{"formula": "Sr2Pd4As3", "sg": "I-4m2", "case": "at 2 GPa", "xc": "r2SCAN", "change in volume [%]": -2.034}
{"formula": "Fe₄CoSn₂", "sg": "R-3m", "case": "at 6 GPa", "xc": "r2SCAN", "change in volume [%]": -3.960}
{"formula": "Nb₄GaC₂P", "sg": "P-6m2", "case": "at 1.5 GPa", "xc": "r2SCAN", "change in volume [%]": -0.738}
{"formula": "diiron boride", "sg": "I4/mcm", "case": "at 4.5 GPa", "xc": "PBEsol", "change in volume [%]": -1.798}
{"formula": "CaInSn", "sg": "P6₃/mmc", "case": "at 0.5 GPa", "xc": "r2SCAN", "change in volume [%]": -1.170}
{"formula": "CuSnSb₂", "sg": "I-42d", "case": "at 1.5 GPa", "xc": "r2SCAN", "change in volume [%]": -2.593}
{"formula": "ScZn3AlO6", "sg": "R3m", "case": "at 4.5 GPa", "xc": "r2SCAN", "change in volume [%]": -2.411}
{"formula": "PbSrTi₂O₆", "sg": "P4/mmm", "case": "at 4 GPa", "xc": "r2SCAN", "change in volume [%]": -1.990}
{"formula": "C₃H₇NO₂", "sg": "P-1", "case": "at 1 GPa", "xc": "HSE06+D3", "change in volume [%]": -8.102}
{"formula": "stillwellite-type lead borophosphate", "case": "at 6 GPa", "xc": "HSE06", "change in volume [%]": -5.265}
{"formula": "CrTi₂HfN₄", "sg": "R3m", "case": "at 8 GPa", "xc": "PBEsol", "change in volume [%]": -2.626}
{"formula": "C₆H₁₆ClN", "sg": "P31c", "case": "at 1 GPa", "xc": "r2SCAN+D3(BJ)", "remark": "doubtful: two programs disagree under rVV10", "change in volume [%]": -6.150}